Simulation summary

Mg3N2 (P63/mmc), (10-10) surface, 12.0 Å film by hybrid DFT (HSE06) => theoretical E_gap 1.26 eV; vs experiment: bulk Mg3N2 (anti-bixbyite, Ia-3): band gap 2.8 eV